Simulation summary

δ′-SrSiO₃ (P2₁/c), P dopant on a Si site, 4e (0.45, 0.65, 0.12) / r2SCAN with HSE06 band edges / transition level above valence band (+1/-1) 4.76 eV / transition level below conduction band (+1/-1) 1.75 eV
La₅Ru₁₉P₁₂ (101̄0) (P6̄2m), terminated by Ru over P / DFT-r2SCAN / work function 3.88 eV
Sr₂TaN₃ (C2/c), W dopant on a Ta site / DFT-HSE06 / transition level above valence band (+1/0) 2.83 eV / transition level below conduction band (+1/0) 0.69 eV / transition level above valence band (0/-1) 3.07 eV / transition level below conduction band (0/-1) 0.44 eV
Tl₂ZrSeS₂ (P2₁/m) / r2SCAN+rVV10 / formation energy -1.14 eV per atom
GdAt2Cl (C2/m) / r2SCAN+rVV10 / exfoliation energy 9.4 meV/Å² / exfoliation energy 57 meV/atom / exfoliation energy from a better stacking 9.9 meV/Å² / layer ionisation energy 6.42 eV
wurtz-stannite Ag₂ZnSiS₄, Al dopant on a Zn site / r2SCAN with HSE06 band edges (remark: further charges may be stable) / transition level above valence band (+1/-1) 2.44 eV / transition level below conduction band (+1/-1) 0.10 eV
Ba₂CaIn₂P₄ (001) (C2/m), terminated by Ba over P / r2SCAN+rVV10 (remark: The ionisation energy lies outside the usual range, so it may be wrong) / surface energy 0.75 J/m²
MoO3-II (P21/m), Cl on O's site, site 2e at 0.23 0.25 0.45 / r2SCAN+rVV10 with HSE06 band edges (remark: further charges may be stable) / unpaired electrons (charge +1) 0.00 / unpaired electrons (charge 0) 1
WCoP (Pnma), (001) surface, ending in W over P / DFT-r2SCAN / tensile surface stress averaged over directions 2.7 N/m
BaYAgSe₂S (011) (Cmcm), terminated by Ag over Se / r2SCAN+rVV10 / surface energy 0.63 J/m²
TaGa₂ (010) (Cmcm), terminated by 2 Ga over Ta / DFT-r2SCAN / work function 4.29 eV
orthorhombic BiTaO₄, Ta vacancy / r2SCAN with HSE06 band edges / unpaired electrons (charge -5) 0.00